At the LAK with a full core hole on r²SCAN geometries level, an O atom (neighbours Ga at 1.88 Å (which has 4 O), Ga at 1.97 Å (5 O), Zn at 2.05 Å (4 O), Zn at 2.07 Å (4 O)) in glassy InGaZnO4 (sample 4, generated by quenching, no defect introduced, smeared by 1 eV, energy axis anchored to the peak position measured for ZnO) (remark: such values missed their lab check; a learned potential made the glass) shows an O K-edge onset energy (σ = 0.25 Mb) of 532.75 eV, an O K-edge XAS centroid (528–548 eV) of 538.86 eV, a position of the 1st of 2 absorption peaks at the O K edge of 535.0 eV and an energy position of oxygen K-edge XANES peak 2 of 2 of 541.3 eV.